DFT results

Compound	Symmetry	Theory	Remark	Net moment [μB/atom]
RbTlI<sub>2</sub>Br<sub>2</sub>	Ama2	DFT-HSE06	-	0.00
CoIn<sub>2</sub>Te<sub>4</sub>	P3m1	r2SCAN+rVV10	the magnetic order is undecided	0.00
NbVO<sub>5</sub>	Pmn2<sub>1</sub>	DFT-r2SCAN	-	0.00
Mn<sub>3</sub>FeV<sub>2</sub>F<sub>12</sub>	Cmm2	r2SCAN+U	-	0.06
Y<sub>5</sub>N<sub>4</sub>	C2/c	DFT-r2SCAN	-	0.00
AcAs	P6<sub>3</sub>/mmc	r2SCAN+rVV10	-	0.00
CON<sub>2</sub>S<sub>2</sub>	C2/c	r2SCAN+rVV10	-	0.00
Ba<sub>4</sub>CuInBi<sub>4</sub>	P2<sub>1</sub>/c	DFT-r2SCAN	-	0.00